DFT results

1. rhombohedral Sc4AlGa3O12 in R3: DFT-PBE (remark: doubtful: it includes the strain energy of another functional's geometry) E_mix (ref. ScAlO3 and ScGaO3, both R32) 0.153 meV atom⁻¹
2. rhombohedral Sc2AlGaO6 in R3: DFT-PBE (remark: doubtful: it includes the strain energy of another functional's geometry) E_mix (ref. ScAlO3 and ScGaO3, both R32) -2.708 meV atom⁻¹